Calculated properties

## TiNbCu₄Al₂ (P4/mmm, tetragonal), 1 + 1 superlattice
GGA-PBEsol results
volume per atom: 13.5 A^3/atom

## AgAuCu₄ (Amm2, orthorhombic), 1 + 1 superlattice
r²SCAN results
density: 11.44 g/cm^3
average distance from each atom to its closest neighbor: 2.594 angstrom
lattice parameter along the a axis: 3.844 angstrom
unit-cell parameter b: 3.660 angstrom
c: 11.54 angstrom
average distance d_avg from Au to the 12 nearest atoms: 2.694 angstrom